Calculated properties

formula	system	functional	remark	result
the reaction Cu(iPr-amd)* → Cu* + iPr-amd* on Al-terminated θ-CuAl2(001) precovered with 2.7 CH3CH(CH2)CH3 per nm²	1.83 nm² cell, iPr-amd: N,N'-diisopropylacetamidinate	optB88-vdW//rev-vdW-DF2	the same calculation in rev-vdW-DF2 missed its lab check on clean surfaces' barriers; the surface itself rearranges; counts from the reactant's rearranged layer; the search may have missed a lower arrangement of the layer	transition-state energy relative to the gas-phase reactant -4.05 eV; change in apparent activation energy relative to the clean surface, both measured from the gas phase -0.19 eV
amorphous In-Ga-Zn oxide (In:Ga:Zn = 3:1:1)	nearest metal to an H on metal at interstitial H (charge -1)	LAK ΔSCF on r²SCAN geometries	not checked against measurements; a learned potential made the glass; some sites include a lasting rearrangement of the glass; most sites probably have a lower form	1σ spread of the Zn 2p core-level binding-energy shift over 11 sites where that atom is Zn 0.17 eV
SiOC(CF3)(CHC(CF3)(O))* dissociation to Si* + hfac* on the (100) facet of iridium	hfac: hexafluoroacetylacetonate	r²SCAN+rVV10//rev-vdW-DF2	the same calculation in rev-vdW-DF2 missed its lab check	barrier height from the adsorbed reactant to the transition state 0.49 eV
entrance-channel complex of the gas-phase SiH2(CH3)2 + BH3 → SiH3CH3 + BH2CH3 exchange reaction	spin-zero state	PW6B95-D3(BJ)//ωB97X-D3(BJ)	not checked against measurements	298 K enthalpy referenced to the isolated reactants -67.7 kJ/mol
wurtzite-structure ZnS with 33.3% of its cation sites occupied by Cd	zero stress, single Zn32Cd16S48 SQS, monodomain state	LDA	not checked against measurements	33 component of the piezoelectric strain tensor d 3.8 pm/V; 31 component of the piezoelectric strain tensor d -2.2 pm/V; 15 component of the piezoelectric strain tensor d -6.0 pm/V; clamped-film piezoelectric coefficient d33,f along c 2.14 pm/V
amorphous ternary oxide containing indium and zinc in a mole ratio of 1 to 2	Zn atom (bonded to 4 O; 3.36 Å from the defect) at an O vacancy (charge 0; the missing O was bonded to 2 In and 1 Zn; nearest metals In at 1.6 Å, Zn at 1.6 Å, In at 2.1 Å, Zn at 2.9 Å and Zn at 3.2 Å)	LAK on r²SCAN geometries	such values missed their lab check; a learned potential made the glass	⁶⁷Zn quadrupole coupling constant (C_Q) 20.7 MHz
amorphous ternary oxide containing gallium and zinc in a mole ratio of 2 to 1	O atom (neighbours Ga at 1.87 Å (which has 4 O), Ga at 1.94 Å (3 O), Zn at 1.94 Å (3 O); 2.87 Å from the defect) at an O vacancy (charge +1; the missing O was bonded to 2 Ga and 1 Zn; nearest metals Ga at 1.9 Å, Zn at 2.5 Å, Zn at 2.9 Å, Ga at 3.2 Å and Ga at 3.5 Å)	r²SCAN	not checked against measurements; a learned potential made the glass; this form is never the stable one in HSE06	contact hyperfine parameter for O-17 -156 MHz; principal value of A(¹⁷O) with the smallest magnitude -145 MHz; oxygen-17 principal hyperfine parameter A of intermediate magnitude -146 MHz; largest-magnitude ¹⁷O A-tensor principal component -177 MHz
hydroxylated α-cristobalite SiO2(101) (single silanols, 4.9 OH/nm²)	band of the bend of OH bonded to Hf and Si (one mode per cell) at the reacting site after the step O-HfCl(OH)2* + H2O → O-Hf(OH)3* + HCl (earlier: HfCl4 binds at O-H and loses Cl as HCl, then H2O replaces the grafted group's Cl with OH, releasing HCl (twice)), lateral cell size 1.6 nm²	GGA-PBEsol	such values missed their lab check in r2SCAN+rVV10; the product may have lower forms	harmonic vibrational frequency 954 cm-1
CH2CO on the Al/Ru-terminated (110) surface of RuAl	-	rev-vdW-DF2	this method missed its lab check; some starts fell apart, so it may be short-lived	adsorption energy (negative values indicate binding) -2.13 eV; formation energy referenced to gas-phase CH4, H2O and H2 1.73 eV
silicon nitride wet-etch step in which aqueous HF with H3PO4 breaks the Si-N bond of the model cluster Si(NHSiH3)2(NH2)-NH2	with 3 extra waters treated explicitly, 1 mol L⁻¹ preassembled etchant, via an associative path other than the lowest path identified	ωB97M-V/C-PCM//B3LYP-D4	this method missed its lab check; ωB97M-V's Si-N barriers are far below those from measured etch rates	Δ‡G at 25 °C (greatest increase from the reactants or any preceding local minimum) 39.4 kJ/mol
non-polar orthorhombic (Pbcn) HfO2 with Mg on 3.12% of the cation sites and Ta on 6.25% of the cation sites	stress-free, one quasi-random Hf29Ta2MgO64 cell	GGA-PBEsol	not checked against measurements	shortest lattice parameter of the pseudocubic cell 4.889 Å; intermediate pseudocubic lattice constant 5.189 Å; long-axis lattice parameter of the pseudocubic cell 5.710 Å
wurtzite-type Al0.67Sc0.33N(0001) capacitor with Ti-terminated TiN(111) electrodes at zero bias	8 cation planes thick, ordered alloy with zigzag chains of the rarer cation, rock-salt TiN strained to fit the film, single domain, with Mg in place of all the outermost cations at its top interface, polarized away from the top interface, planes counted from the interface that the polarization points away from	r²SCAN+rVV10	not checked against measurements; the electrode is strained by up to 5.6%	polar cation–anion off-centring along the film normal in cation layer 1 1.02 Å; polar cation–anion off-centring along the film normal in cation layer 2 0.53 Å; polar cation–anion off-centring along the film normal in cation layer 3 0.51 Å; polar cation–anion off-centring along the film normal in cation layer 4 0.51 Å; polar cation–anion off-centring along the film normal in cation layer 5 0.51 Å; polar cation–anion off-centring along the film normal in cation layer 6 0.51 Å